First-principles data

Within PBEsol on r²SCAN geometries, the (111) lamella of four hexagonal-stacked layers in carborundum (SiC) (#216) (both faces together) (remark: not checked against measurements) is found to have a fault energy per unit area of 18.7 mJ/m².
Within PBEsol on r²SCAN geometries, the coherent twin boundary with (111) as the twin plane in iridium (Ir) (#225) (under 2% compressive biaxial strain in the plane) (remark: not checked against measurements) is found to have a fault energy per unit area of 189 mJ/m².
The inversion domain boundary of Holt's type on (10-10) in GaAs (P63mc) was studied in LDA on r²SCAN geometries (remark: not checked against measurements), where its fault energy per unit area equals 402 mJ/m².
The I3 (T2) stacking fault on (0001) in InN (P63mc) was studied in PBEsol on r²SCAN geometries (remark: not checked against measurements), where its fault energy per unit area equals 68.0 mJ/m².
The coherent twin boundary with (111) as the twin plane in scandium trialuminide (Al₃Sc) (#221) (under 3% compressive strain along the plane's normal, counting the work against that constant stress) was studied in r²SCAN (remark: not checked against measurements), where its fault energy per unit area equals 36.4 mJ/m².
Within r²SCAN, the intrinsic stacking fault (ISF) on (111) in boron nitride (BN) (#216) (with 2×10²⁰ free electrons per cm³) (remark: not checked against measurements) is found to have a fault energy per unit area of 217 mJ/m².
Within r²SCAN, the intrinsic stacking fault (ISF) on (111) in copper (Cu) (#225) (under 3% tensile strain along the plane's normal, counting the work against that constant stress) (remark: not checked against measurements) is found to have a fault energy per unit area of 40.6 mJ/m².
The antiphase boundary on (110) in AlSb (F-43m) (under 2% tensile biaxial strain in the plane) was studied in PBEsol on r²SCAN geometries (remark: not checked against measurements), where its fault energy per unit area equals 365 mJ/m².